When YRh₂Zn₂ (No. 127) is calculated with r²SCAN+D3(BJ)-ATM, the formation energy per atom is -0.58 eV per atom.